DFT results

We ran r2SCAN-D4//ωB97X-D3(BJ) on the gas-phase dissociation GeHMeCl2 → GeHMeCl + Cl (remark: not checked against measurements) and found that its bond dissociation energy at 0 K is 4.13 eV.

When the WCl₃ + F channel of gas-phase WFCl₃ dissociation is calculated with PBE0-D3(BJ)//ωB97X-D3(BJ) (remark: not checked against measurements), the bond dissociation energy at 0 K is 4.99 eV.

When the gas-phase dissociation SnEt2Cl → SnEt2 + Cl is calculated with ωB97M-V//ωB97X-D3(BJ) (remark: not checked against measurements), the bond dissociation energy at 0 K is 3.09 eV.

We ran B2GP-PLYP-D3(BJ)//ωB97X-D3(BJ) on the RhClBr + Br channel of gas-phase RhClBr₂ dissociation (remark: not checked against measurements; a ground state's spin is unsure) and found that its bond dissociation energy at 0 K is 2.02 eV.